According to r²SCAN, ZnGaWO<sub>x</sub> glass (Zn:Ga:W = 47:33:20) (remark: a learned potential made the glass) has a DC dielectric constant of 10.9. According to r2SCAN with HSE06's shift, amorphous As45Si16Se39 (remark: a learned potential made the glass; this method failed a lab check: Tauc gap, between like materials) has a computed Tauc bandgap E<sub>g</sub> of 1.54 eV. According to r2SCAN with HSE06's shift, In–Ge–Te glass (5 at.% In, 23 at.% Ge and 72 at.% Te) (remark: a learned potential made the glass; this method failed a lab check: Tauc gap, between like materials) has a computed Tauc bandgap E<sub>g</sub> of 0.707 eV. At the r2SCAN+rVV10 level, Si-Zr-Al-O-N glass (cation ratio Si:Zr:Al = 66:22:12, N/(N+O) = 0.66) (remark: a learned potential made the glass) shows a volumetric mass density of 3.566 g/cc, an E-modulus of 170 GPa, an average coordination number of the cations of 4.40, an avg. bond length of 1.867 Å and an energy of formation of -1.81 eV per atom.